DFT results

NaMnZr2F11 (C2/m) | r²SCAN+U | electron band mass 6.30 m_0
C19H18O3 (P-1) | r²SCAN+rVV10 | electron band mass 15.00 m_0
KAs4O6Br (P6/mmm) | r²SCAN+rVV10 | electron band mass 0.90 m_0
Rb2TiI2Cl4 (I4/mmm) | r²SCAN+rVV10 | electron band mass 2.90 m_0
ErWB4 (Pbam) | r²SCAN | electron band mass 0.51 m_0
LaPaN2Te (I4mm) | r²SCAN | electron band mass 1.50 m_0
UHSeI (R3m) | r²SCAN+rVV10 | electron band mass 2.40 m_0
cesium manganese bromide (R-3m) | r²SCAN+U+rVV10 | electron band mass 1.50 m_0